We ran BEEF-vdW + harmonic transition-state theory on rescaled rev-vdW-DF2 geometries and vibrations on inward transport of atomic oxygen at the Mo3Si (110) facet terminated by silicon (the most weakly bound atom of an adsorbed layer of 10.3 O atoms/nm² (7 per cell), with the others left on the surface, from its most stable site on the surface to that up to 2.15 Å deep) (remark: not checked against measurements) and found that its lg(k/s⁻¹) at 200 °C is -9.4, its lg(k/s⁻¹) at 300 °C is -5.5 and its lg(k/s⁻¹) at 400 °C is -2.8.